Ir5Rh4 (space group I4/mmm) was studied in r2SCAN, where its field gradient Vzz (Rh) equals -0.63 ×10²¹ V/m² and its field gradient's asymmetry (Rh) equals 0.61.
Within r2SCAN shifted to the HSE06 gap, Cs2F12Mg3Np (space group R-3m) is found to have a refractive index at long wavelengths of 1.45, an electronic permittivity of 2.10, a refractive index at 589 nm of 1.46, a birefringence at long wavelengths of 0.010, a birefringence at 589 nm of 0.010 and a Abbe number of 88.
BaBr6Na2Pb (space group R3) was studied in r2SCAN+rVV10 shifted to the HSE06 gap, where its refractive index at 589 nm (across c) equals 1.93 and its refractive index at 589 nm (along c) equals 1.90.
Within r2SCAN, Mn2NPY (space group Cmcm) is found to have a mean Bader charge (Y) of 1.88 e, a mean Bader charge (Mn) of 0.70 e, a mean Bader charge (P) of -1.51 e and a mean Bader charge (N) of -1.77 e.
Within r2SCAN, Hf3InV8 (space group R3m) is found to have a states at the Fermi level of 0.93 per eV per atom.
Within r2SCAN, GaO12Rb2Si4Tb (space group C2/c) is found to have a hole mass (along b) of 5.5 m_e and a hole mass (along c) of 34 m_e.
Within r2SCAN+rVV10, Na2Pu2S6U (space group C2/m) is found to have a volume of 25.2 Å³ per atom.
Within r2SCAN, HgPPd5 (space group P4/mmm) is found to have a states at the Fermi level of 0.35 per eV per atom.
Ga3NbZr4 (space group I4/mcm) was studied in r2SCAN, where its states at the Fermi level equals 0.64 per eV per atom.
Within r2SCAN+rVV10, YSn3Se6 (space group P21/m) is found to have a calculated band gap with spin-orbit coupling of 0.00 eV.
LaSe4Y2 (space group Cmcm) was studied in r2SCAN+rVV10, where its states at the Fermi level equals 0.29 per eV per atom.
Hf4NbRh3 (space group Pmmm) was studied in r2SCAN, where its interband ε2 (3 eV) equals 12 and its interband ε2 (5 eV) equals 12.
Within r2SCAN+U, Na2O7SrU2 (space group I4/mmm) is found to have a largest spin moment within a sphere of 0.87 μB.
Pd4Zn3 (space group R-3) was studied in r2SCAN, where its permittivity at 633 nm (ε1) equals -6.3 and its permittivity at 633 nm (ε2) equals 15.
Within r2SCAN+rVV10, Bi4I (space group C2/m) is found to have a mean Bader charge (Bi) of 0.13 e and a mean Bader charge (I) of -0.50 e.
CH3NH3InI3 (space group Pm) was studied in r2SCAN+rVV10, where its permittivity at 633 nm (ε1) equals 3.7 and its permittivity at 633 nm (ε2) equals 0.83.
Au3Er (space group Pmmn) was studied in r2SCAN, where its volume equals 19.3 Å³ per atom.
Within r2SCAN, Fe4LaSi (space group Cmmm) is found to have an elastic constant (C11) of 198 GPa, an elastic constant (C12) of 48.2 GPa, an elastic constant (C13) of 90.3 GPa, an elastic constant (C22) of 178 GPa, an elastic constant (C23) of 70.4 GPa and an elastic constant (C33) of 217 GPa.
Ni2RhY6 (space group Immm) was studied in r2SCAN, where its absorption of a small sphere in water (400 to 700 nm) equals 17 μm²/μm³ and its absorption of a small sphere in water (700 to 1350 nm) equals 5.1 μm²/μm³.
Within r2SCAN, NiPt3 (space group Pmmn) is found to have a magnetisation of 0.37 T and a spin polarisation at Fermi level of -30 %.
Within r2SCAN+rVV10 shifted to the HSE06 gap, Rb2CaCdSb2 (space group Ibam) is found to have a calculated onset above band gap of 0.24 eV, an onset of direct absorption at 10 per μm of 2.30 eV, a direct absorption at 589 nm of 2.8 per μm and an efficiency of an ideal solar cell 0.5 μm thick by direct absorption of 20.3 %.
Ge5Ir3Nd2 (space group Ibam) was studied in r2SCAN, where its shear modulus equals 65.6 GPa, its Young's modulus equals 172 GPa, its Poisson ratio equals 0.31, its density equals 11 g/cm³, its hydrostatic bulk modulus equals 147 GPa and its universal anisotropy index equals 0.19.
Mn2RhRu (space group P4/mmm) was studied in r2SCAN, where its elastic constant (C11) equals 276 GPa, its elastic constant (C12) equals 160 GPa, its elastic constant (C13) equals 153 GPa, its elastic constant (C33) equals 283 GPa, its elastic constant (C44) equals 134 GPa and its elastic constant (C66) equals 137 GPa.
Ti2MoAl3 (space group Cmmm) was studied in r2SCAN, where its reflectance (450 nm) equals 51 %, its reflectance (550 nm) equals 53 %, its reflectance (633 nm) equals 55 % and its reflectance (650 nm) equals 55 %.